DFT results

[RPBE on r2SCAN geometries] B2Ta (P6/mmm), vacancy-mediated migration of Pt, on Ta's site, paired with a vacancy of Ta (remark: the same calculation in r2SCAN missed its lab check): Ea for diffusion at constant cv = 4.39 eV
[RPBE on r2SCAN geometries] AlOs (Pm-3m), vacancy-mediated migration of Si, starting from Si on Os's site and a vacancy of Os, whose lowest pair has Si moved to Al's site (remark: the same calculation in r2SCAN missed its lab check; an upper bound): Ea for diffusion at constant cv = 1.44 eV
[PBEsol on r2SCAN geometries] AlN2Ti (I41/amd), vacancy-mediated In diffusion on the N sublattice, an ordered alloy (remark: the same calculation in r2SCAN missed its lab check; an upper bound): Ea for diffusion at constant cv = 2.06 eV
[RPBE on r2SCAN geometries] AlCTa2 (P63/mmc), vacancy-mediated migration of Ti, starting from Ti on Al's site and a vacancy of Al, whose lowest pair has Ti moved to Ta's site (remark: the same calculation in r2SCAN missed its lab check): Ea for diffusion at constant cv = 1.15 eV
[RPBE on r2SCAN geometries] CMo (P-6m2), vacancy-mediated migration of Li, on Mo's site, paired with a vacancy of Mo (remark: the same calculation in r2SCAN missed its lab check): Ea for diffusion at constant cv = 1.97 eV
[r²SCAN] AlIr (Pm-3m), vacancy-mediated migration of Hf, starting from Hf on Ir's site and a vacancy of Ir, whose lowest pair has Hf moved to Al's site (remark: this method missed its lab check; the ideal crystal is unstable in this method; may not be converged with the cell's size; an upper bound): Ea for diffusion at constant cv = 3.87 eV
[RPBE on r2SCAN geometries] ZrC (Fm-3m), Cd migration by the vacancy mechanism, on Zr's site, paired with a vacancy of Zr (remark: the same calculation in r2SCAN missed its lab check; an upper bound; a lower path may be missing): Ea for diffusion at constant cv = 1.75 eV
[PBEsol on r2SCAN geometries] HfN (Fm-3m), vacancy-mediated migration of Zr, on Hf's site, paired with a vacancy of Hf (remark: the same calculation in r2SCAN missed its lab check): Ea for diffusion at constant cv = 4.90 eV
[PBEsol on r2SCAN geometries] RuTi (Pm-3m), vacancy-mediated migration of Sn, on Ru's site, paired with a vacancy of Ru (remark: the same calculation in r2SCAN missed its lab check; a structure wasn't relaxed in its final electronic state; an upper bound): Ea for diffusion at constant cv = 4.02 eV
[r²SCAN] HfB2 (P6/mmm), Pt migration by the vacancy mechanism, on Hf's site, paired with a vacancy of Hf (remark: this method missed its lab check; may not be converged with the cell's size; an upper bound): Ea for diffusion at constant cv = 4.38 eV
[PBEsol on r2SCAN geometries] CW (P-6m2), vacancy-mediated migration of Os, on C's site, paired with a vacancy of C (remark: the same calculation in r2SCAN missed its lab check; an upper bound): Ea for diffusion at constant cv = 2.26 eV
[optB86b-vdW on r2SCAN geometries] Ti2CN (I41/amd), Mn migration by the vacancy mechanism, an ordered alloy, on Ti's site, paired with a vacancy of Ti (remark: the same calculation in r2SCAN missed its lab check): Ea for diffusion at constant cv = 3.68 eV
[RPBE on r2SCAN geometries] B2Nb (P6/mmm), vacancy-mediated migration of Ca, on Nb's site, paired with a vacancy of Nb (remark: the same calculation in r2SCAN missed its lab check): Ea for diffusion at constant cv = 6.00 eV
[optB86b-vdW on r2SCAN geometries] TiN (Fm-3m), Cd migration by the vacancy mechanism, on Ti's site, paired with a vacancy of Ti (remark: the same calculation in r2SCAN missed its lab check): Ea for diffusion at constant cv = 3.52 eV
[PBEsol on r2SCAN geometries] RuSi (Pm-3m), Pt migration by the vacancy mechanism, on Si's site, paired with a vacancy of Si (remark: the same calculation in r2SCAN missed its lab check; an upper bound): Ea for diffusion at constant cv = 2.67 eV
[PBEsol on r2SCAN geometries] Al2Pt (Fm-3m), vacancy-mediated migration of Cr, on Al's site, paired with a vacancy of Al (remark: the same calculation in r2SCAN missed its lab check): Ea for diffusion at constant cv = 0.95 eV